DFT results

Compound & Symmetry & Theory & Theoretical density [g cm⁻³] & E_compound − E_competing phases [meV/atom] & Cohesive energy [eV per atom] & Density of states at the Fermi level [per eV per atom] \\
\hline
MgSb5 & C2/m & r2SCAN+rVV10 & 5.95 & 30 & 2.74 & 0.07 \\